Task: estimate the transition-state theory on optB88-vdW//r2SCAN+rVV10 result for the reaction Hf(NMe2)4 → C8H23HfN4* + H* (by C-H scission; Hf(NMe2)4 = tetrakis(dimethylamido)hafnium) at a full inhibitor layer of octylphosphonic acid (bound by OctPO3H2 → PC8H18O3* + ½ H2; 5.4 per nm²), less one molecule per cell, on bare Cu(111) (1.48 nm² cell, gas at 10 Pa) (remark: not checked against measurements; from a constrained structure, not a true saddle; the final products' energy is unknown; the inhibitors move aside, over an unknown barrier; the reference layer relaxed to a lower form; with estimated vibrations).
Answer: log₁₀ of the net reaction rate per surface site (s⁻¹) at 150 °C, side reactions ignored -56.5, log₁₀ of the net reaction rate per surface site (s⁻¹) at 250 °C, side reactions ignored -46.7 and log₁₀ of the net reaction rate per surface site (s⁻¹) at 350 °C, side reactions ignored -40.1

Task: estimate the r2SCAN+rVV10 result for the reaction ZnEt2 → ZnEt* + Et* (ZnEt2 = diethylzinc) at a full inhibitor layer of butanethiol (bound by BuSH → C4H9S* + ½ H2; 5.9 per nm²), less one molecule per cell, on Mo (110), bare (cell footprint 1.54 nm²).
Answer: length of the reacting Zn–C bond in the transition-state structure 2.58 Å, length of the reacting Zn–Mo bond in the transition-state structure 2.69 Å and length of the reacting C–Mo bond in the transition-state structure 2.33 Å

Q: What does r2SCAN+rVV10 give for the reaction Mo(CO)6 → Mo(CO)5* + CO* at a full inhibitor layer of thiophene (bound by thiophene → C4H3S* + ½ H2; 3.9 per nm²), less one molecule per cell, on TiN(100) (clean surface) (cell footprint 1.78 nm²) (remark: not checked against measurements; other bonds change too; the inhibitors move aside, over an unknown barrier)?
A: The reaction energy from the separated reactants to the adsorbed products is -0.99 eV.

Task: estimate the optB88-vdW//r2SCAN+rVV10 result for the reaction C4H9S* → C4H8 + SH* at a full inhibitor layer of butanethiol (bound by BuSH → C4H9S* + ½ H2; 5.4 per nm²) on Pt (111), bare (cell footprint 1.67 nm²) (remark: r2SCAN+rVV10 missed its lab check on layers' densities and losses; the reference surface relaxed to a lower form).
Answer: reaction energy to the separated products 1.24 eV